## YGaN2 (P-4m2, tetragonal), uniaxial strain ε = +0.5% along [100]
DFT-LDA results
E_strain: 0.117 meV atom⁻¹
tension-positive uniaxial stress: 0.722 GPa

## In2Si2S3O3 (P1, triclinic), uniaxial strain ε = -1% along [001]
r2SCAN meta-GGA results
E_strain: 0.512 meV atom⁻¹
tension-positive uniaxial stress: -0.959 GPa